Computed values

Zn2Sn2Sb3As (C2, No. 5) / r2SCAN+rVV10 / phononic thermal conductivity κ_ph parallel to the crystallographic a axis at 300 K from the BTE at the r2SCAN level: 11.05 W/mK / κ_L along b at 300 K (r2SCAN, phonon BTE): 10.99 W/mK / lattice contribution to the c-axis thermal conductivity at 300 K from Boltzmann transport theory at the r2SCAN level: 10.90 W/mK / mean free path above which phonons carry half of the heat at 300 K (Boltzmann transport, r²SCAN): 202.3 nm / direction-averaged phonon thermal conductivity of the isotopically pure crystal at 300 K from the Boltzmann transport equation with r2SCAN: 11.17 W/mK / four-phonon scattering rate of heat-carrying phonons normalized to their total rate at 300 K (Boltzmann equation, r2SCAN functional): 11.9 %
Y3SbTe2 (1 0 5) surface (Immm, No. 71) / r2SCAN+rVV10 / surface energy: 0.7 J/m²
La8As2O8Se (C2/m, No. 12) / r2SCAN+rVV10 / total magnetic moment per atom: 0.0 μB/atom
lithium oxide (1 0 3) surface (I4_1/amd, No. 141) / r2SCAN meta-GGA / surface energy: 0.8 J/m²
ScGeO (0 0 1) surface (P4/nmm, No. 129) / GGA-PBEsol / surface energy: 1.2 J/m²
Li2MgSc4Si8O24 (C2/m, No. 12) / r2SCAN meta-GGA / total magnetic moment per atom: 0.0 μB/atom
Cu2Ti2O5 (C2/m, No. 12) / r2SCAN+U / theoretical density: 4.73 g cm⁻³ / E_hull (compound itself excluded from the hull): 28 meV/atom
FeAlN2 (1 0 0) surface (P-4m2, No. 115) / r2SCAN meta-GGA / surface energy: 2.1 J/m²
BeSnSb2 (I-42d, No. 122) / strained cells' levels (r2SCAN, without spin-orbit coupling) / deformation potential constant E_1 for electrons: 1.0 eV
TiCo4Be3 (P4/mmm), element: Co / r2SCAN, harmonic / single-axis r.m.s. atomic displacement √⟨u²⟩ of Co at T = 298 K (r2SCAN meta-GGA): 0.06 Å
Cd4SiAs4 (I4_1/amd, No. 141) / r2SCAN+rVV10 / volume: 24 A^3/atom
Pd2PtCdIn2 (Pmc2_1, No. 26) / r2SCAN meta-GGA / total magnetic moment per atom: 0.0 μB/atom